Calculated properties

Calculations on MgMn2Al5 (I4/mmm) with SOGGA11 yield an electronic DOS in a window of about ±0.4 eV centered on the Fermi energy of 0.588 states/eV per atom and a maximum spin magnetic moment on a single atom of 1.964 μ_B.